Simulation summary

At the r²SCAN+rVV10 level, a surface Al atom (bonded to 9 Al, and to Hf of the adsorbate; 0.1 Å above the adsorbate-free surface's top heavy atom; one of 2 alike) beside intact adsorbed Hf(NMe2)4 on clean (111) surface of aluminum (coverage 0.91 per nm²) shows a shortest Al–Al bond of 2.81 Å, a length of the longest aluminum–aluminum bond of 2.87 Å and an Al–Hf bond length to the adsorbate of 3.12 Å.